With MS2, we obtain for Ti<sub>3</sub>MoN<sub>2</sub> (Imm2, orthorhombic) (uniaxially strained by +1.5% along [010], zero transverse strain) a density of states within about 0.2 eV of the Fermi level of 0.719 states/eV per atom.
With r2SCAN, we obtain for TaN (P6<sub>3</sub>mc, hexagonal) a density of states within about 0.2 eV of the Fermi level of 0.175 states/eV per atom.
Calculations on V<sub>2</sub>W<sub>3</sub>N<sub>5</sub> (P-6m2, hexagonal) (-1.2% uniaxial deformation along [0001]) with vdW-DF-cx yield a density of states within about 0.2 eV of the Fermi level of 0.378 states/eV per atom.
Calculations on PbGe (F-43m, cubic) (with the lattice vectors of SnGe) with PBE yield a density of states within about 0.2 eV of the Fermi level of 0.145 states/eV per atom.
With LDA, we obtain for WTaSe<sub>2</sub>Te<sub>2</sub> (P-6m2, hexagonal) a density of states within about 0.2 eV of the Fermi level of 0.547 states/eV per atom.
Calculations on Sr2HfRuO6 (I4/m) with PBEsol yield a density of states within about 0.2 eV of the Fermi level of 0.278 states/eV per atom, a spin polarisation near the Fermi level of -94.80 % and a largest spin moment on one atom of 1.381 μB.
With r2SCAN, we obtain for VReS2Te2 (No. 187) a density of states within about 0.2 eV of the Fermi level of 0.550 states/eV per atom.
Calculations on Nb<sub>5</sub>Mo<sub>3</sub> (R32, rhombohedral) with AM05 (remark: doubtful) yield a density of states within about 0.2 eV of the Fermi level of 1.143 states/eV per atom.